cesium platinide (Pnma, orthorhombic) / r2SCAN+rVV10 / volume 37.7 Å³/atom
MgBe2H6 (C2/c) / r²SCAN / volume 8.7 Å³/atom
titanium(IV) phosphide (I-43d, cubic) / r²SCAN / volume 14.8 Å³/atom
FeMn2MoO6 (P1, triclinic) / r2SCAN+U / volume 11.0 Å³/atom
vanadyl hydroxide (Imm2, orthorhombic) / r2SCAN+rVV10 / volume 8.3 Å³/atom
Ce2Fe15Ga2 (R-3m) / GGA-PBE / volume 13.6 Å³/atom
Co2NbRh5 (P4/mmm, tetragonal) / r²SCAN / volume 13.6 Å³/atom
Se3SnZr (P3m1, trigonal) / r2SCAN+rVV10 / volume 27.5 Å³/atom